Simulation summary

crystal  space group  functional  remark  result
ZnLaNi2As2  P-3m1  PBEsol  -  intrinsic resistivity at 300 K 58.3 μΩ·cm
RbGeP  R3m  PET-OMat-S (machine-learned potential)  -  E_f -0.25 eV/atom
Zr2RuSi2  P4/mbm  r2SCAN  -  average volume per atom 16.6 Å^3/atom
TaNbVSi6  P2  PET-MAD-S 1.6 (machine-learned potential)  without LO-TO splitting  maximum zone-center phonon frequency (no LO-TO splitting) 421 1/cm